Calculated properties

compound, space group, case, functional, remark, result
dissociation of adsorbed N2O into NO* and N* on Ru(0001) carrying 0.6 p-cymene per nm², -, "1.59 nm² cell, cymene: p-cymene", harmonic transition-state theory on rev-vdW-DF2, this method missed its lab check on clean surfaces' barriers, "log10 of the forward rate constant in s⁻¹ at 200 °C 12.1; log10 of the forward rate constant in s⁻¹ at 300 °C 12.2; log10 of the forward rate constant in s⁻¹ at 400 °C 12.3; log10 of the reverse rate constant in s⁻¹ at 300 °C, per site at unit coverages -7.6"
amorphous SiO2 capped with amorphous Hf0.5Zr0.5O2, -, Si atom (bonded to 4 O at 1.60 to 1.65 Å; 3.4 Å from the defect's centre; 2.3 Å into the amorphous SiO2 from the interface) at interstitial H (charge +1; 2.0 Å into the amorphous SiO2 from the interface) in a stack, r2SCAN ΔSCF on HSE06 geometries, atoms' shifts narrowly missed their lab check; one small model of the interface; the frozen core made Si's shifts 12% too large in test molecules; not converged with the cell's size, "EB(Si 2p, with defect) − EB(Si 2p, same atom without defect) 0.24 eV"
TiC, "Fm-3m, no. 225", "O trapped at a vacancy of C, O uptake from H2O with H2 evolution, at a site bordered by 6 Ti, counting the cost of creating the vacancy by moving one C to its elemental phase", r2SCAN, not checked against measurements, solution energy E_sol excluding zero-point energy -2.00 eV; E_sol (with ZPE) -2.23 eV
a-InGaZnO (In:Ga:Zn = 2:2:1) with one O atom replaced by F, -, "in place of an O atom that was bonded to two Zn (1.98, 1.99 Å) and two In (2.13, 2.33 Å)", HSE06, a learned potential made the glass; not checked against measurements; one site in one model; includes a lasting rearrangement of the glass, E_CBM - E(+/-) -0.26 eV
amorphous InGaZnO4 (cooled at 270 K/ps), -, "O atom (neighbours Zn at 1.89 Å (which has 4 O), Zn at 1.94 Å (4 O), Zn at 2.08 Å (5 O), In at 2.11 Å (6 O)), defect-free, quenched sample 7, 1 eV broadening, energy scale calibrated to ZnO's measured peak", LAK with a full core hole on r2SCAN geometries, such values missed their lab check; a learned potential made the glass, O K-edge onset energy (σ = 0.25 Mb) 531.97 eV; center of gravity of the O K-edge absorption from 528 to 548 eV 538.82 eV; O K-edge XAS peak position (1st of 4 peaks) 533.8 eV; absorption peak position E_peak at the O K edge (peak 2 of 4) 536.1 eV; O K-edge XANES peak position (peak 3 of 4) 538.3 eV; energy of the 4th of 4 peaks in the oxygen K-edge X-ray absorption spectrum 545.4 eV
amorphous InGaZnO_x (In/Ga/Zn molar ratio 3/2/1), -, "O atom (bonded to 2 In and 1 Ga; 2.65 Å from the defect) at an O vacancy holding two H (charge 0; as two H on metals; the missing O was bonded to 1 In and 2 Ga; nearest metals Ga at 2.1 Å, In at 2.1 Å, Ga at 2.4 Å, Ga at 3.2 Å and In at 3.7 Å)", LAK on r2SCAN geometries, such values missed their lab check; a learned potential made the glass, ¹⁷O quadrupole coupling constant (C_Q) 5.21 MHz
zinc-blende InP, "F-43m, no. 216", "Au substituting for In, charge +1, spin 3/2, about Td symmetry, nucleus: In with 4 P at 2.56 Å, 7.22 Å from the atom with the most spin, mean of 12 alike", HSE06, the ground state is unsure; the isotropic part lacks core polarization, smallest-magnitude principal component of the indium-115 hyperfine interaction -5.65 MHz; principal ¹¹⁵In hyperfine coupling constant of intermediate magnitude -5.77 MHz; ¹¹⁵In hyperfine A-tensor eigenvalue with the largest absolute value -6.06 MHz
"P42/nmc tetragonal Hf0.5Zr0.5O2:(Gd,F), Gd on 12.5% of cation sites, F on 6.25% of anion sites", -, "0 GPa, Hf14Zr14Gd4O60F4 quasirandom supercell, single configuration", PBEsol, the same calculation in r2SCAN+rVV10 missed its lab check, E − E_Pca2_1 27.1 meV per formula unit